DFT results

| Compound | Symmetry | System | Theory | Result |
|---|---|---|---|---|
| orthorhombic Pt₂GeSi | Pmn2₁ | - | LDA | density of states within about 0.2 eV of the Fermi energy 0.250 states/eV per atom |
| NbWMo2S8 | Pmm2 | neutral W interstitial, 24-atom cell | PBE+D3(BJ) | density of states within about 0.4 eV of the Fermi energy 0.214 states/eV per atom |